LDA on r2SCAN+rVV10 geometries run on M-phase (P21/c) HfO2 (110) film with 5 layers of metal ions and vacuum on both sides, clean slab (remark: not checked against measurements) finished: surface energy γ (mean of both faces) = 1.98 J/m2, energy measured from that of the bulk P21/c monoclinic structure = 936.8 meV per cation, absolute difference in E_vac between the top and bottom surfaces = 0.05 eV
PBEsol on r2SCAN+rVV10 geometries run on M-phase (P21/c) Hf0.5Zr0.5O2 (111) film with 5 layers of metal ions and vacuum on both sides, layered Hf/Zr ordering, 1 adsorbed H2O per face, 49 Å² surface cell (remark: the same calculation in r2SCAN+rVV10 missed its lab check) finished: surface energy γ (mean of both faces, relative to the crystal and free H2O at 0 K) = 0.80 J/m2, average adsorption energy E_ads per H2O molecule, referenced to the clean slab (negative if favourable) = -1.643 eV
one-shot HSE06 on r2SCAN+rVV10 orbitals and geometries run on free-standing (101) slab of tetragonal (P42/nmc) ZrO2 with 5 cation layers, hkl in the 3.6 × 3.6 × 5.2 Å cell setting, O → 2 F substitution at a coverage of 1 per 45 Å² on each surface (remark: not checked against measurements) finished: surface energy γ (mean of both faces, relative to the crystal and free HF and H2O at 0 K) = 0.30 J/m2, ΔE vs. bulk m-phase (P21/c) and free HF and H2O at 0 K = 182.6 meV per cation, parent bulk phase energy with the monoclinic (P21/c) bulk set to zero = 96.6 meV per cation, ΔE per O → 2 F exchange vs. the bare slab (HF in, H2O out, negative if favorable) = -2.432 eV, ΔIP vs. bare film (bulk VBM reference, mean of both surfaces) = 0.78 eV